Calculated properties

## gaseous In(OiPr)3, name: triisopropoxoindium
G0W0@ωB97X-D3(BJ)//ωB97X-D3(BJ) results
remark: not checked against measurements
binding energy of occupied level 20, counted from the highest, with levels of like energy grouped: 24.9 eV
binding energy of occupied level 21, counted from the highest, with levels of like energy grouped: 24.9 eV
binding energy of occupied level 22, counted from the highest, with levels of like energy grouped: 29.9 eV